DFT results

DFT-LDA gives AlOsO₄ (space group P2₁/c, monoclinic) an electronic DOS in a window of about ±0.4 eV centered on the Fermi energy of 0.558 states/eV per atom, a spin polarization near the Fermi level of -10.16 % and a largest atomic spin magnetic moment of 0.367 Bohr magnetons.